hexagonal cesium trichlorovanadate(II) was studied in HSEsol (remark: not the ground state), where its calculated VBM–CBM gap equals 3.1 eV.

Within PBEsol, B2 MoW (Pm-3m) is found to have a calculated VBM–CBM gap of 0.0 eV.

Within HSE06, a (100)-oriented surface of Pb<sub>4</sub>SnSSe<sub>4</sub> (I4/m) (9.5 Å film) is found to have a calculated VBM–CBM gap of 1.4 eV.

Within r²SCAN+D3(BJ), Sc3ZnN (R-3c) is found to have a calculated VBM–CBM gap of 0.0 eV.

Within HSE06, a (100)-oriented surface of ZrCoBC (P4/nmm) (10.1 Å film) is found to have a calculated VBM–CBM gap of 0.0 eV.

The (100) surface of Sc2Ru3Al (Cmmm) (4.3 Å film) was studied in rev-vdW-DF2, where its calculated VBM–CBM gap equals 0.0 eV.

Within LDA, a (10-10)-oriented surface of C14 NbMn<sub>2</sub> (12.4 Å film) is found to have a calculated VBM–CBM gap of 0.0 eV.

Within HSE06, the (100) surface of TiTa2NbC4 (I-4m2) (4.4 Å film) is found to have a calculated VBM–CBM gap of 0.0 eV.

A 2D sheet of Hf<sub>2</sub>TiS<sub>4</sub>Se<sub>2</sub> (C2/m) (1 layer) was studied in rev-vdW-DF2, where its calculated VBM–CBM gap equals 0.2 eV.

Sc<sub>4</sub>Te<sub>4</sub>Se (C2/m) was studied in HISS, where its calculated VBM–CBM gap equals 0.0 eV.

Within rev-vdW-DF2, Zr<sub>2</sub>Pt<sub>2</sub>S<sub>6</sub>TeSe (Cm) (remark: doubtful: it relaxed to a cell whose proportions differ from the given one's by over 8%) is found to have a calculated VBM–CBM gap of 0.1 eV.

Within LDA, Sc2Hf2CoIrCu2 (P-4m2, No. 115) is found to have a calculated VBM–CBM gap of 0.0 eV.

A (110)-oriented surface of Y<sub>2</sub>ZnAl (Fm-3m) (5.0 Å film) was studied in HSE06, where its calculated VBM–CBM gap equals 0.0 eV.

Zn2STe (I-42d) was studied in HSE06, where its calculated VBM–CBM gap equals 2.4 eV. Experiment gives ZnS0.5Te0.5 (alloy) a band gap of 2.36 eV.

Ta<sub>3</sub>VPt<sub>4</sub> (Fmm2) was studied in HSEsol, where its calculated VBM–CBM gap equals 0.0 eV.

Within HISS, a (11-20)-oriented surface of AlBiS<sub>2</sub> (R-3m) (5.2 Å film) is found to have a calculated VBM–CBM gap of 0.2 eV.